At the r²SCAN+SOC level, CrN in P-6m2, no. 187 (same cell size and shape as MoN) shows a mean density of states in a window of roughly ±0.2 eV centred on EF of 1.548 states/eV per atom, a largest atomic spin magnetic moment of 1.877 μ_B and a magnitude of the largest atomic orbital magnetic moment of 0.019 μ_B. Experimentally, unstrained CrN (orthorhombic, Pnma) has an ordered moment of 2.4 μB (for Cr).